formula	symmetry	case	method	HSE06+G0W0 band gap [eV]	smallest same-spin direct gap from G0W0 on top of HSE06 [eV]	splitting between majority- and minority-spin conduction band edges in HSE06-based G0W0 [eV]	energy separation between spin-up and spin-down valence band maxima from one-shot GW on HSE06 [eV]
Ni6MnFe2Si3O16	R3m	start: HSE06	G₀W₀@HSE06	3.32	4.18	0.81	0.90
copper magnesium oxide Cu$_{2}$MgO$_{4}$	No. 227	start: HSE06	G₀W₀@HSE06	2.59	3.13	3.31	0.22
Cu$_{2}$ZnMnIn$_{2}$O$_{6}$	No. 6	start: HSE06	G₀W₀@HSE06	2.08	2.24	0.00	0.00
Ag2CuSO3F4	P1	start: HSE06	G₀W₀@HSE06	5.46	5.66	0.00	0.23
HgNi$_{3}$XeO$_{8}$	No. 166	start: HSE06	G₀W₀@HSE06	3.48	3.49	0.00	0.00
Na3InSnVO6	C2	start: HSE06	G₀W₀@HSE06	1.93	2.04	0.00	0.00
lithium copper oxide LiCuO$_{2}$	No. 227	start: HSE06	G₀W₀@HSE06	2.66	3.03	4.15	0.05
calcium manganese fluoride CaMn$_{2}$F$_{6}$	No. 164	start: HSE06	G₀W₀@HSE06	8.22	8.23	0.00	0.00